{"formula": "TiV3Pd8", "sg": "C2/m", "xc": "r2SCAN meta-GGA", "mean V–neighbor distance (12 nearest neighbors) [angstrom]": 2.715, "mean Ti–neighbor distance (12 nearest neighbors) [angstrom]": 2.745}